DFT results

Crystal  Case  Method  Remark  Hf 4f7/2 binding energy shift relative to the substrate peak [eV]
clean (001)-oriented monoclinic HfO2 surface  surface Hf atom (bonded to 6 O; 0.8 Å below the adsorbate-free surface's top heavy atom) beside intact adsorbed AlMe2(OiPr), at a coverage of 0.95/nm²  HSE06 ΔSCF on r²SCAN+rVV10 geometries  its lab check passed, but had no case like this; the surface is metastable, as it has a lower form; at best metastable, as a reacted form is lower; a bond of the surface opens; less sure for a transition metal in a compound  -0.01